DFT results

Formula, Space group, Case, Functional, Remark, Specific surface energy [J/m^2]
LaY₅Al₄, P4/mmm, "(110)-oriented surface, 10.0 Å thin film", HSE, doubtful: it includes the strain energy of another functional's geometry, 1.07
Ti₄Ag₃, I4/mmm, "(110)-oriented surface, 8.1 Å thin film", GGA-PBEsol, -, 1.93
Mn₂NiAl₃, P4/mmm, "(101)-oriented surface, 8.0 Å thin film", HISS, doubtful: it includes the strain energy of another functional's geometry, 1.51
Ca₂CuFeO₃Se, P4/nmm, "(100)-oriented surface, 9.5 Å thin film", GGA-PBEsol, -, 0.78
CrCo₅, Amm2, "(010)-oriented surface, 7.4 Å thin film", MACE-MPA-0 (machine-learned potential), -, 2.67
NiAuIn₄, P4/mmm, "(101)-oriented surface, 7.3 Å thin film", r2SCAN+rVV10, -, 0.99
CrNiP, Pnma, "(010) surface, 5.2 Å film", HSE, not the ground state; doubtful: it includes the strain energy of another functional's geometry, 1.73
Rb₂AuCuTe₂, C2/m, "(010)-oriented surface, 8.1 Å thin film", LDA, doubtful: it includes the strain energy of another functional's geometry, 0.31
FeCo₂Pt, P4mm, "(110)-oriented surface, 3.7 Å thin film", HSEsol, doubtful: it includes the strain energy of another functional's geometry, 2.19
copper(II) tantalate (CuTa₂O₆), P1̄, "(100)-oriented surface, 3.6 Å thin film", r²SCAN, not the ground state, 0.77
Mg₃Y₃PtSi₂, P6̄2m, "(101̄0)-oriented surface, 6.2 Å thin film", PET-OMat-S (machine-learned potential), -, 1.22
MnPt₃Cu, Cmcm, "(001)-oriented surface, 7.7 Å thin film", SevenNet-l3i5 (machine-learned potential), not the ground state, 1.90
Ni₃Cu, C2/m, "(010)-oriented surface, 3.7 Å thin film", GGA-PBEsol, -, 2.51
Fe₃Co, P4/nmm, "(100)-oriented surface, 5.6 Å thin film", SevenNet-l3i5 (machine-learned potential), -, 2.70
VPd₂NiGe₂, P2₁/m, "(001)-oriented surface, 7.2 Å thin film", PET-OMat-S (machine-learned potential), -, 1.65
Hf2AlB6, P6/mmm, "(10-10) surface, 18.5 Å film", LDA, doubtful: it includes the strain energy of another functional's geometry, 3.81
Ni4CuAl5, P4/mmm, "(101) surface, 8.5 Å film", GGA-PBEsol, -, 2.38
Cs2CaCdI6, P-3m1, "(10-10) surface, 14.3 Å film", PET-OMat-S (machine-learned potential), -, 0.03
Ag₂GeS₂Te, Imm2, "(010)-oriented surface, 17.8 Å thin film", SevenNet-l3i5 (machine-learned potential), -, 0.19
NbCrTe₅, P2₁/m, "(010)-oriented surface, 9.3 Å thin film", PET-OMat-S (machine-learned potential), -, 0.55
theta-Al₂Cu, -, "(101)-oriented surface, 3.8 Å thin film", EAM (force field), -, 1.30
Cs₂VF₄, I4/mmm, "(100)-oriented surface, 8.5 Å thin film", HSE03, not the ground state; doubtful: it includes the strain energy of another functional's geometry, 0.33
Ta₄W₃Mo₄, C2/m, "(110)-oriented surface, 8.9 Å thin film", MACE-MPA-0 (machine-learned potential), -, 3.03
SrAg₅Se₄, Immm, "(100)-oriented surface, 4.2 Å thin film", HSE, doubtful: it includes the strain energy of another functional's geometry, 0.27
Zr8Bi, I4/mmm, "(001) surface, 8.4 Å film", SOGGA, doubtful: it includes the strain energy of another functional's geometry, 1.69
D024 TiPt₃, -, "(0001)-oriented surface, 11.2 Å thin film", HSE, doubtful: it includes the strain energy of another functional's geometry, 2.08
FeCo3Ni3, R3m, "(11-20) surface, 4.9 Å film", r²SCAN, -, 2.44
ScHfN₂, R3̄m, "(112̄0)-oriented surface, 6.3 Å thin film", r²SCAN, -, 3.12
Ca₂Pd₆Ga, C2/m, "(001)-oriented surface, 17.6 Å thin film", GGA-PBEsol, -, 1.13
lutetium tantalate (LuTaO₄), C2/m, "(110)-oriented surface, 11.3 Å thin film", HSEsol+SOC, doubtful: it includes the strain energy of another functional's geometry, 0.80
barium oxide (BaO), P6₃/mmc, "(101̄0)-oriented surface, 15.6 Å thin film", rVV10, doubtful: it includes the strain energy of another functional's geometry, 0.59
Mg₂Cd₃S₄Se, Imm2, "(010)-oriented surface, 8.2 Å thin film", r²SCAN, -, 0.51